Calculated properties

Q: What does r²SCAN+rVV10 give for the band of the antisymmetric C-H stretch of CH3 bonded to C (4 modes per cell) at the reacting site after the step O-H* + SiMe3(NEt2) → O-SiMe2(NEt2)* + CH4 on α-cristobalite SiO2(101) surface with 4.9 single silanol groups per nm² (A_cell = 1.6 nm²) (remark: the product may have lower forms)?
A: The average bond length for the stretching mode is 1.093 Å and the longitudinal interatomic force constant (Cartesian IFC) of the bond is 29.9 eV/Å².

Q: What does DFT (PBEsol) give for the band of the Si-N stretch of NH2 bonded to Si (mixed with the motion of the slab's own bonds; 5 modes per cell) at the reacting site before the step N-H* + Hf(NEtMe)4 → N-Hf(NEtMe)3* + HNEtMe on β-Si3N4(0001) with 6.0 NH2/nm² and 6.0 NH/nm² (A_cell = 1.5 nm²)?
A: The average bond length for the stretching mode is 1.732 Å.

Task: estimate the r²SCAN+rVV10 result for the band of the Ge-Cl stretch of Cl bonded to Ge (one mode per cell) at the reacting site after the step SiHCl3(g) → SiHCl2* + Cl* (at two bonded surface atoms (bare Ge and bare Ge)) on Si(110) slab with H atoms on the remaining surface sites (A_cell = 1.3 nm²) (remark: the product may have lower forms).
Answer: average bond length for the stretching mode 2.203 Å and longitudinal interatomic force constant (Cartesian IFC) of the bond 10.6 eV/Å²